Computed values

r²SCAN gives a substitutional carbon dopant (C_Ge) in Ge (germanium) (at the measured lattice, charge 0, atom: Ge with 1 C at 2.10 Å and 3 Ge at 2.50 Å, 2.1 Å from the defect) a QTAIM atomic charge of Ge in the ground state of 0.33 e and a change in Ge Bader charge relative to the perfect crystal of 0.33 e.